We ran r2SCAN+rVV10 on AuAsS4 (space group P-1) and found that its ΔH_f is 0.01 eV/atom.